Computed values

formula & symmetry & system & method & net magnetic moment [μB per atom] \\
\hline
cubic HfMnRhFe & F-43m & - & PBEsol & 1.1 \\
chi-WCo3 & - & +1.6% biaxial strain in the (10-10) plane & MS1 & 0.5 \\
cubic Cu2CoSn & F-43m & on the lattice of Au2CoSn & HSE06 & 0.5 \\
tetragonal RhCo3Ni2Pt6 & I4/mmm & - & mBEEF & 0.9 \\